| Compound | Space group | Case | Theory | Remark | Result |
|---|---|---|---|---|---|
| Au2AgIn | P3m1 | - | r2SCAN | - | mean Fermi velocity 10.73 10⁵ m/s |
| YGa2 | P6/mmm | -2.25% biaxial strain in the (11-20) plane | LDA | - | mean Fermi velocity 6.217 10⁵ m/s |
| B2 PdCu | Pm-3m | - | r2SCAN | - | mean Fermi velocity 4.226 10⁵ m/s; Drude plasma energy (mean over directions) 5.948 eV; resistivity times mean free path, ρλ (mean over directions) 9.897 10⁻¹⁶ Ω m² |
| AlPt | Pm-3m | on the lattice of ScPt | PBEsol | doubtful | mean Fermi velocity 9.652 10⁵ m/s |
| AgAl | P-3m1 | - | PBE | doubtful | mean Fermi velocity 7.056 10⁵ m/s |
| CaPb$_3$ | Pm-3m | same cell size and shape as LaPb$_3$ | PBEsol | doubtful | mean Fermi velocity 5.288 10⁵ m/s |
| B2 IrAl | - | external pressure of 5 GPa | PBE | - | mean Fermi velocity 4.544 10⁵ m/s; shear modulus (Hill average) 98.37 GPa; Young's modulus (Hill average) 261.2 GPa; elastic constant C11 332.6 GPa; elastic constant C12 212.3 GPa; elastic constant C44 136.8 GPa |
| BaSi (barium monosilicide) | Cmcm | - | PBE | doubtful | mean Fermi velocity 2.789 10⁵ m/s |
| L12 AuCu$_3$ | - | external pressure of 8 GPa | SCAN | doubtful | mean Fermi velocity 8.701 10⁵ m/s |
| WRe | Pm-3m | - | PBE | doubtful | mean Fermi velocity 6.025 10⁵ m/s |
| B2 W$_{0.5}$Mo$_{0.5}$ | - | - | optB86b-vdW | doubtful | mean Fermi velocity 5.876 10⁵ m/s |
| α-Ta2C | P-3m1 | at 3 GPa | rev-vdW-DF2 | doubtful | mean Fermi velocity 4.247 10⁵ m/s |
| D022 VAl3 | I4/mmm | +3% uniaxial strain along [110] | LDA | - | mean Fermi velocity 2.117 10⁵ m/s; energy relative to the unstrained cell 11.39 meV/atom; uniaxial stress, positive in tension 8.370 GPa |
| TiNbMoAl | F-43m | - | PBEsol | - | mean Fermi velocity 2.220 10⁵ m/s; shear modulus (Hill average) 50.22 GPa; Young's modulus (Hill average) 137.6 GPa; elastic constant C11 218.1 GPa; elastic constant C12 155.2 GPa; elastic constant C44 68.75 GPa |
| B2 cobalt aluminide | - | - | PBEsol | doubtful | mean Fermi velocity 2.957 10⁵ m/s |
| RuIrCuAg | P4mm | - | PBEsol | doubtful | mean Fermi velocity 4.249 10⁵ m/s |
| kotulskite (palladium monotelluride) | - | - | PBE | doubtful | mean Fermi velocity 4.825 10⁵ m/s |
| NbRe2 | P-3m1 | - | LDA | doubtful | mean Fermi velocity 6.204 10⁵ m/s |
| β-MgPd3 | Pm-3m | - | rev-vdW-DF2 | doubtful | mean Fermi velocity 3.484 10⁵ m/s |
| LaIn$_3$ | Pm-3m | uniaxial [110] strain of +4.5% | PBEsol | doubtful | mean Fermi velocity 5.721 10⁵ m/s; energy relative to the unstrained cell 12.56 meV/atom |
| L12 scandium trialuminide | Pm-3m | - | r2SCAN | doubtful | mean Fermi velocity 8.240 10⁵ m/s |
| ordered Ta$_{0.5}$Nb$_{0.5}$P | P4/mmm | - | optB88-vdW | doubtful | mean Fermi velocity 6.284 10⁵ m/s |
| NiSe (nickel(II) selenide) | P6$_3$/mmc | same cell size and shape as NiS | RPBE | doubtful | mean Fermi velocity 4.395 10⁵ m/s |
| NiCuAl$_2$ | R3m | same cell size and shape as AgCuAl$_2$ | PBEsol | doubtful | mean Fermi velocity 4.822 10⁵ m/s |